DFT results

B3PW91 predicts that CaCl2 (space group Fm-3m) (remark: doubtful: it includes the strain energy of another functional's geometry) has a relative total energy (Pnnm phase taken as zero) of 55.16 meV/atom.